First-principles data

1. triclinic SrTi2H6 in P-1, #2: r²SCAN density 3.28 g/cm³, energy above competing phases 52 meV/atom, cohesive energy 3.33 eV/atom, states at Fermi level 0.19 per eV per atom
2. tetragonal Co4(CN2)N3 in P-4m2, #115: r²SCAN density 5.04 g/cm³, energy above competing phases 150 meV/atom, cohesive energy 4.90 eV/atom, states at Fermi level 0.44 per eV per atom
3. tetragonal CeScCdH7 in P4/nmm, #129: r2SCAN+rVV10 density 4.70 g/cm³, energy above competing phases 197 meV/atom, cohesive energy 2.94 eV/atom, states at Fermi level 0.11 per eV per atom
4. MnFe3F10 in P2/c: r2SCAN+U density 3.71 g/cm³, energy above competing phases 31 meV/atom
5. trigonal Al8BC6N in P3m1, #156: r2SCAN+rVV10 density 2.90 g/cm³, cohesive energy 5.80 eV/atom
6. triclinic VO2F in P1, #1: r²SCAN density 3.50 g/cm³, energy above competing phases -1 meV/atom, cohesive energy 5.45 eV/atom
7. KSrLaTi2ReO9 in P3c1: r2SCAN+U density 6.31 g/cm³, energy above competing phases 45 meV/atom
8. Au2SbI in P3: r2SCAN+rVV10 density 9.40 g/cm³, energy above competing phases 74 meV/atom, cohesive energy 3.03 eV/atom, states at Fermi level 0.17 per eV per atom
9. CuInSnGeAs4 in Pc: r²SCAN density 5.60 g/cm³, energy above competing phases 11 meV/atom, states at Fermi level 0.00 per eV per atom
10. rhombohedral La2O3 in R-3m, #166: r²SCAN density 5.56 g/cm³, cohesive energy 6.73 eV/atom; vs experiment: La2O3 (P-3m1): density 6.51 g/cm³ (approximate), cohesive energy 7.052 eV per atom (heats of formation)
11. CaCo3Cu5 in P3m1: r²SCAN density 7.38 g/cm³, energy above competing phases 33 meV/atom, states at Fermi level 0.49 per eV per atom
12. monoclinic Ta2O in P21/c, #14, no spin: r2SCAN+rVV10 density 14.41 g/cm³, cohesive energy 7.89 eV/atom, states at Fermi level 0.656 per eV per atom; vs experiment: Ta2O (phase not stated): density 15500 kg/m³
13. monoclinic MoPdAg2 in P21/m, #11: r²SCAN density 10.60 g/cm³, energy above competing phases 155 meV/atom, cohesive energy 3.77 eV/atom, states at Fermi level 0.47 per eV per atom
14. orthorhombic Ba2Y2CuPtO8 in Pnma, #62: r2SCAN+U density 7.18 g/cm³, energy above competing phases -1 meV/atom
15. Zn3TeSe2O4 in P1: r2SCAN+rVV10 density 5.36 g/cm³, energy above competing phases 65 meV/atom, cohesive energy 3.56 eV/atom
16. tetragonal Ga2Ge2Te in I41/amd, #141: r²SCAN density 5.30 g/cm³, energy above competing phases 21 meV/atom, cohesive energy 3.32 eV/atom, states at Fermi level 0.00 per eV per atom
17. Zr2Mn5Sn3 in P3m1: r²SCAN density 7.30 g/cm³, energy above competing phases 119 meV/atom, cohesive energy 3.89 eV/atom, states at Fermi level 0.59 per eV per atom
18. cubic Ti3Ni8Zn5 in Pm-3m, #221: r²SCAN density 8.05 g/cm³, cohesive energy 4.02 eV/atom, states at Fermi level 0.737 per eV per atom
19. triclinic BaBiCuF7 in P1, #1: r²SCAN density 6.29 g/cm³, energy above competing phases 38 meV/atom, cohesive energy 4.28 eV/atom
20. orthorhombic CsBeVS3 in Cmcm, #63: r²SCAN density 3.62 g/cm³
21. monoclinic HfRuTaO7 in P21/c, #14: r2SCAN+rVV10 density 8.20 g/cm³, cohesive energy 6.76 eV/atom
22. tetragonal FeBi in P4/nmm, #129: r2SCAN+rVV10 density 9.48 g/cm³, energy above competing phases 321 meV/atom, cohesive energy 3.41 eV/atom, states at Fermi level 0.44 per eV per atom
23. BaAu3GaS4 in I41/acd: r²SCAN density 6.49 g/cm³, energy above competing phases 70 meV/atom, cohesive energy 3.81 eV/atom
24. tetragonal Al2B in I4/m, #87: r²SCAN density 3.00 g/cm³, energy above competing phases 250 meV/atom, cohesive energy 4.24 eV/atom, states at Fermi level 0.31 per eV per atom